Simulation summary

Calculations on a neutral scandium vacancy (site 3 of 3) in GaRu4Sc5 [P4/mmm] (40-atom cell, from the pure elements) with r2SCAN meta-GGA yield a formation energy of 3.5 eV. With HISS, we obtain for ClCoHO (11-20) [P6_3mc] (6.6 Å film) a theoretical band gap of 5.5 eV. With DFT-LDA, we obtain for a neutral zinc vacancy (site 2 of 2) in ordered Mg0.5Zn0.5O [Cmmm] (24-atom cell) (remark: doubtful: the moment doesn't fit the electron count, so bands are partly filled on this k-mesh) a net spin moment of the cell of 1.087 μB and a largest spin moment on one atom of 0.111 μB. With r2SCAN+D3(BJ), we obtain for a substitutional silicon impurity at the mercury site in stannite Cu2GeHgS4 (1 in 4) (remark: doubtful: the moment doesn't fit the electron count, so bands are partly filled on this k-mesh) a net spin moment of the cell of 0.667 μB and a largest spin moment on one atom of 0.065 μB.